Si-O bond breaking by acid hydrolysis (H3O⁺, aqueous) in the Si(OSiH3)2(OH)-OSiH3 cluster model of SiO2 (3 additional explicit water molecules, 1 M etchant, associative mechanism) was studied in ωB97M-V/SMD//B3LYP-D4 (remark: this method missed its lab check; in ωB97M-V/SMD it lies below a neighboring minimum, so is no barrier from that side; probably too high, as the hydronium must stay beside the bond), where its ΔG‡(TS2, H transfer) measured from the separated reactants at 25 °C equals 83.6 kJ mol⁻¹.
the aqueous SiH3-Br + HF reaction (Si-Br cleavage) (3 additional explicit water molecules, 1 M etchant, associative mechanism) was studied in r2SCAN-D4/SMD//B3LYP-D4 (remark: this method missed its lab check; no saddle was found, so a constrained structure stands in for it), where its Gibbs energy at 25 °C of the second transition state, where the silicon–bromine bond breaks, referenced to infinitely separated reactants equals 18.4 kJ mol⁻¹.
Si–N bond cleavage by aqueous OH⁻ in the silicon nitride cluster model Si(NH2)3-NHSi(OH)3 (3 additional explicit water molecules, 1 M etchant, associative mechanism) was studied in ωB97M-V/C-PCM//B3LYP-D4 (remark: this method missed its lab check; in ωB97M-V/SMD it lies below a neighboring minimum, so is no barrier from that side), where its G_rel of the 2nd TS (2 H transfers, T = 25 °C, zero at isolated reactants) equals 35.7 kJ mol⁻¹ and its ΔG(TS4) vs. separated reactants (H transfer, 25 °C) equals 20.8 kJ mol⁻¹.
Within r2SCAN-D4/SMD//B3LYP-D4, the NH3-assisted hydrolysis of the Si–Si bond in the silicon cluster model Si(SiH3)2(OH)-SiH3 in aqueous solution (3 additional explicit water molecules, 1 M etchant, associative mechanism) (remark: this method missed its lab check; no saddle was found, so a constrained structure stands in for it) is found to have a ΔG(separated reactants → TS2) for Si–Si bond cleavage at 25 °C of 80.4 kJ mol⁻¹.
Within LC-ωPBE-D3(BJ)/SMD//B3LYP-D4, H3PO4-assisted hydrolysis of the Si–O bond in the SiO2 cluster model SiF3-OSiH3 in aqueous solution (3 additional explicit water molecules, 1 M etchant, associative mechanism) (remark: this method missed its lab check; in ωB97M-V/SMD it lies below a neighboring minimum, so is no barrier from that side) is found to have a ΔG‡(TS2, H transfer) measured from the separated reactants at 25 °C of 11.3 kJ mol⁻¹ and a ΔG(separated reactants → H-transfer TS3) at 25 °C of 19.4 kJ mol⁻¹.
Within ωB97M-V/SMD//B3LYP-D4, the reaction GeH2(OH)-GeH3 + H2O (Ge-Ge cleavage, aqueous, Ge cluster model) (direct mechanism in pure water, no adduct, 3 extra explicit H2O) (remark: this method missed its lab check; in ωB97M-V/SMD it lies below a neighboring minimum, so is no barrier from that side) is found to have a ΔG‡(TS2, H transfer) measured from the separated reactants at 25 °C of 129.0 kJ mol⁻¹.
Within ωB97M-V/C-PCM//B3LYP-D4, the reaction of H2SO4 with Si(OSiH3)F2–OSiH3 (model compound for SiO2) that cleaves the Si–O linkage in aqueous solution (explicit solvation by 3 extra waters, 1 molar etchant in preassociated form, associative channel) (remark: this method missed its lab check; in ωB97M-V/SMD it lies below a neighboring minimum, so is no barrier from that side) is found to have a ΔG‡(TS2, H transfer) measured from the separated reactants at 25 °C of 72.9 kJ mol⁻¹ and a Gibbs free energy of TS3 (Si-O bond cleavage and H transfer) relative to the separated reactants at 25 °C of 67.0 kJ mol⁻¹.
Within ωB97M-V/C-PCM//B3LYP-D4, the aqueous cleavage of the Si-Cl bond of Si(SiH3)3-Cl (a cluster model of silicon after a halogen's etch) by water (helped by NH3) (3 further explicit waters, etchant at 1 mol/L, associative path) (remark: this method missed its lab check; in ωB97M-V/SMD it lies below a neighboring minimum, so is no barrier from that side) is found to have a ΔG_TS2 (Si-Cl breaking + 2 H transfers, T = 25 °C, relative to the free reactants) of 14.0 kJ mol⁻¹.
Within ωB97M-V/C-PCM//B3LYP-D4, the aqueous cleavage of the Hf-O bond of Hf(OH)3-OTi(OH)3 (a cluster model of doped or mixed HfO2) by HF with H3O⁺ (route starting with metal binding of the new group, in 1 M pre-associated etchant with 3 extra explicit solvent waters) (remark: this method missed its lab check; in ωB97M-V/SMD it lies below a neighboring minimum, so is no barrier from that side; includes the metal's uptake of water; the metal may hold too few waters; forms with a further bridge, which can be much lower, were left out) is found to have a G_rel of the 2nd TS (2 H transfers, T = 25 °C, zero at isolated reactants) of -115.4 kJ mol⁻¹.
Within ωB97M-V/SMD//B3LYP-D4, the HF-assisted Si(OH)3-NHSiH3 + H2O reaction (aqueous Si–N cleavage, silicon nitride cluster model) (3 additional explicit water molecules, 1 M etchant, associative mechanism) (remark: this method missed its lab check; in ωB97M-V/SMD it lies below a neighboring minimum, so is no barrier from that side) is found to have a G_rel of transition state 2 (H transfer and Si–N bond rupture, 25 °C, zero at the isolated reactants) of 29.9 kJ mol⁻¹.
the aqueous cleavage of the Ge-O bond of Ge(OH)3-OH by H2O2 (keeping its O-O bond) (3 additional explicit water molecules, 1 M etchant, associative mechanism) was studied in PBE0-D3(BJ)/SMD//B3LYP-D4 (remark: this method missed its lab check; in ωB97M-V/SMD it lies below a neighboring minimum, so is no barrier from that side), where its ΔG‡(TS2, H transfer) measured from the separated reactants at 25 °C equals 43.7 kJ mol⁻¹.
Within ωB97M-V/C-PCM//B3LYP-D4, Si–O bond cleavage in SiF3-OSi(OH)3 (SiO2 cluster model) by HO2⁻ in aqueous solution with the anion's O–O bond left intact (3 additional explicit water molecules, 1 M etchant, associative mechanism) (remark: this method missed its lab check; in ωB97M-V/SMD it lies below a neighboring minimum, so is no barrier from that side) is found to have a ΔG‡(TS2, H transfer) measured from the separated reactants at 25 °C of -21.1 kJ mol⁻¹.
water attack on cluster-modeled GaP (Ga(OH)2(H2O)-PH2) with Ga-P bond rupture in aqueous solution (pure-water hydrolysis, 4 explicit water molecules added) was studied in ωB97M-V/C-PCM//B3LYP-D4 (remark: this method missed its lab check; in ωB97M-V/SMD it lies below a neighboring minimum, so is no barrier from that side; includes the metal's uptake of water; the metal may hold too few waters), where its Gibbs energy at 25 °C of the second transition state, where the gallium–phosphorus bond breaks, referenced to infinitely separated reactants equals -0.9 kJ mol⁻¹.
Within ωB97M-V/C-PCM//B3LYP-D4, the aqueous cleavage of the Si-Cl bond of Si(SiH3)3-Cl (a cluster model of silicon after a halogen's etch) by H3PO4 (3 further explicit waters, etchant at 1 mol/L, associative path) (remark: this method missed its lab check; no saddle was found, so a constrained structure stands in for it) is found to have a Gibbs energy at 25 °C of the second transition state, where the silicon–chlorine bond breaks, referenced to infinitely separated reactants of 54.3 kJ mol⁻¹.
Within ωB97M-V/C-PCM//B3LYP-D4, the aqueous cleavage of the Hf-O bond of Hf(OH)3-OSi(OH)3 (a cluster model of a silicate of Hf) by H3PO4 (3 further explicit waters, etchant at 1 mol/L, a path on which the metal first binds the new group) (remark: this method missed its lab check; in ωB97M-V/SMD it lies below a neighboring minimum, so is no barrier from that side; includes the metal's uptake of water; the metal may hold too few waters; forms with a further bridge, which can be much lower, were left out) is found to have a ΔG‡(TS2, H transfer) measured from the separated reactants at 25 °C of -87.9 kJ mol⁻¹.
the aqueous cleavage of the Si-O bond of SiF2-O in the ring SiF2O(SiH2O) (a cluster model of strained SiO2) by water (3 further explicit waters, in pure water, associative path) was studied in DLPNO-CCSD(T)/CBS//B3LYP-D4 plus ωB97M-V/SMD solvation (remark: this method missed its lab check; in ωB97M-V/SMD it lies below a neighboring minimum, so is no barrier from that side), where its ΔG‡(TS2, H transfer) measured from the separated reactants at 25 °C equals -27.3 kJ mol⁻¹ and its Gibbs free energy of TS3 (Si-O bond cleavage and H transfer) relative to the separated reactants at 25 °C equals -37.0 kJ mol⁻¹.
Within ωB97M-V/C-PCM//B3LYP-D4, the aqueous cleavage of the Si-O bond of SiH2(OH)-OSiH3 (a cluster model of hydrogen silsesquioxane) by F⁻ (3 further explicit waters, etchant at 1 mol/L, associative path) (remark: this method missed its lab check; no saddle was found, so a constrained structure stands in for it) is found to have a Gibbs energy at 25 °C of the second transition state, where the silicon–oxygen bond breaks, referenced to infinitely separated reactants of 56.8 kJ mol⁻¹.
Within PBE0-D3(BJ)/SMD//B3LYP-D4, the aqueous-phase oxidation of Ga(OH)2(H2O)-AsH2 (a model cluster for GaAs) with Br2 at the Ga-As bond (3 additional explicit water molecules, 1 M etchant, stepwise oxidation) (remark: this method missed its lab check; no saddle was found, so a constrained structure stands in for it; in ωB97M-V/SMD it lies below a neighboring minimum, so is no barrier from that side; includes the metal's uptake of water; the metal may hold too few waters) is found to have a Gibbs energy at 25 °C of the second transition state, where the arsenic–bromine bond forms, referenced to infinitely separated reactants of -151.8 kJ mol⁻¹.
H3PO4-assisted hydrolysis of the Si–N bond in the SiCN cluster model Si(CH2SiH3)(OH)2-NHSiH3 in aqueous solution (3 additional explicit water molecules, 1 M etchant, associative mechanism) was studied in LC-ωPBE-D3(BJ)/SMD//B3LYP-D4 (remark: this method missed its lab check; in ωB97M-V/SMD it lies below a neighboring minimum, so is no barrier from that side), where its ΔG‡(TS2, H transfer) measured from the separated reactants at 25 °C equals 24.7 kJ mol⁻¹.
the breaking of the Si-Ge bond in a cluster model of SiGe, SiH3-GeH3, on reaction with F⁻ in the aqueous phase (3 additional explicit water molecules, 1 M etchant, associative mechanism) was studied in LC-ωPBE-D3(BJ)/SMD//B3LYP-D4 (remark: this method missed its lab check; no saddle was found, so a constrained structure stands in for it; in ωB97M-V/SMD it lies below a neighboring minimum, so is no barrier from that side), where its Gibbs energy at 25 °C of the second transition state, where the silicon–germanium bond breaks, referenced to infinitely separated reactants equals 83.1 kJ mol⁻¹.
Within r2SCAN-D4/SMD//B3LYP-D4, the aqueous cleavage of the Si-O bond of Si(SiH3)3-OH (a cluster model of silicon) by HF2⁻ (3 additional explicit water molecules, 1 M etchant, associative mechanism) (remark: this method missed its lab check; in ωB97M-V/SMD it lies below a neighboring minimum, so is no barrier from that side) is found to have a G_rel of transition state 2 (H transfer and Si–O bond rupture, 25 °C, zero at the isolated reactants) of 36.8 kJ mol⁻¹.
water attack on cluster-modeled GeO2 (Ge(OH)2F-OGe(OH)3) with Ge-O bond rupture in aqueous solution (model with 3 extra explicit waters, reacting associatively in pure water) was studied in ωB97M-V/C-PCM//B3LYP-D4 (remark: this method missed its lab check; in ωB97M-V/SMD it lies below a neighboring minimum, so is no barrier from that side), where its ΔG‡(TS2, H transfer) measured from the separated reactants at 25 °C equals -2.5 kJ mol⁻¹.
Within r2SCAN-D4/SMD//B3LYP-D4, the aqueous reaction Si(NH2)2NH(SiH2NH)2 (ring cluster model of silicon nitride) + H3PO4 with Si–N cleavage at Si(NH2)2-NH (3 additional explicit water molecules, 1 M etchant, associative mechanism) (remark: this method missed its lab check; in ωB97M-V/SMD it lies below a neighboring minimum, so is no barrier from that side) is found to have a ΔG‡(TS2, H transfer) measured from the separated reactants at 25 °C of -30.1 kJ mol⁻¹.
the aqueous oxidation of the Ge-H bond of Ge(OH)3-H by peracetic acid (3 further explicit waters, etchant at 1 mol/L, multistep oxidation) was studied in ωB97M-V/SMD//B3LYP-D4 (remark: this method missed its lab check; probably too high, as this functional overestimates saddles with a long O-O bond), where its Gibbs free energy change from the free reactants to the second transition state (H–O bond forms as the Ge–H and O–O bonds break) at 25 °C equals 135.3 kJ mol⁻¹.
the reaction of HCl with SiH2(GeH3)–GeH3 (model compound for SiGe) that cleaves the Si–Ge linkage in aqueous solution (with 3 extra waters treated explicitly, 1 mol L⁻¹ preassembled etchant, direct pathway involving no adduct) was studied in PBE0-D3(BJ)/SMD//B3LYP-D4 (remark: this method missed its lab check; in ωB97M-V/SMD it lies below a neighboring minimum, so is no barrier from that side), where its ΔG‡(TS2, H transfer) measured from the separated reactants at 25 °C equals 112.5 kJ mol⁻¹.
Within ωB97M-V/SMD//B3LYP-D4, HF-mediated Si–N bond cleavage in the Si(NHSiH3)F2-NHSiH3 cluster model of SiN_x in water (3 additional explicit water molecules, 1 M etchant, associative mechanism) (remark: this method missed its lab check; in ωB97M-V/SMD it lies below a neighboring minimum, so is no barrier from that side) is found to have a ΔG‡(TS2, H transfer) measured from the separated reactants at 25 °C of 11.6 kJ mol⁻¹.
Within LC-ωPBE-D3(BJ)/SMD//B3LYP-D4, the aqueous cleavage of the Si-Si bond of Si(SiH3)2(OH)-SiH3 (a cluster model of silicon) by HF (1 further explicit water, etchant at 1 mol/L, associative path) (remark: this method missed its lab check; no saddle was found, so a constrained structure stands in for it) is found to have a relative Gibbs free energy of transition state 2 at 25 °C (Si–Si bond cleavage and H transfer, separated reactants taken as zero) of 162.9 kJ mol⁻¹.
Within r2SCAN-D4/SMD//B3LYP-D4, the aqueous cleavage of the Si-N bond of Si(OH)3-NH2 (a cluster model of silicon nitride) by water (helped by ethylenediamine) (3 further explicit waters, etchant at 1 mol/L, associative path) (remark: this method missed its lab check; in ωB97M-V/SMD it lies below a neighboring minimum, so is no barrier from that side) is found to have a ΔG‡(TS2, H transfer) measured from the separated reactants at 25 °C of -11.6 kJ mol⁻¹.
Within LC-ωPBE-D3(BJ)/SMD//B3LYP-D4, the aqueous cleavage of the Si-O bond of Si(OH)2-O in the ring Si(OH)2O(SiH2O)3 (a cluster model of SiO2) by water (model with 3 extra explicit waters, reacting associatively in pure water) (remark: this method missed its lab check; in ωB97M-V/SMD it lies below a neighboring minimum, so is no barrier from that side) is found to have a G_rel of the 2nd TS (2 H transfers, T = 25 °C, zero at isolated reactants) of 78.5 kJ mol⁻¹ and a Gibbs free energy of TS3 (Si-O bond cleavage and H transfer) relative to the separated reactants at 25 °C of 84.1 kJ mol⁻¹.
Within ωB97M-V/C-PCM//B3LYP-D4, Ga-As bond breaking by acid hydrolysis (H3O⁺, aqueous) in the GaCl2(H2O)-AsH2 cluster model of GaAs (extra explicit H2O: 3, etchant: 1 mol/L, reaction type: hydrolysis) (remark: this method missed its lab check; in ωB97M-V/SMD it lies below a neighboring minimum, so is no barrier from that side; includes the metal's uptake of water; the metal may hold too few waters) is found to have a Gibbs energy at 25 °C of the second transition state, where the gallium–arsenic bond breaks, referenced to infinitely separated reactants of 31.8 kJ mol⁻¹.
Within ωB97M-V/SMD//B3LYP-D4, the aqueous cleavage of the In-P bond of In(OH)2(H2O)-PH2 (a cluster model of InP) by water (1 further explicit water, in pure water, hydrolysis) (remark: this method missed its lab check; in ωB97M-V/SMD it lies below a neighboring minimum, so is no barrier from that side; includes the metal's uptake of water; the metal may hold too few waters) is found to have a Gibbs energy at 25 °C of the second transition state, where the indium–phosphorus bond breaks, referenced to infinitely separated reactants of 47.3 kJ mol⁻¹.
the aqueous cleavage of the Si-N bond of SiCl(OH)2-NHSiH3 (a cluster model of nitride with leftover Cl) by water (model with 3 extra explicit waters, reacting associatively in pure water) was studied in DLPNO-CCSD(T)/CBS//B3LYP-D4 plus ωB97M-V/SMD solvation (remark: this method missed its lab check; in ωB97M-V/SMD it lies below a neighboring minimum, so is no barrier from that side), where its ΔG‡(TS2, H transfer) measured from the separated reactants at 25 °C equals 58.7 kJ mol⁻¹ and its ΔG(separated reactants → H-transfer TS3) at 25 °C equals 63.2 kJ mol⁻¹.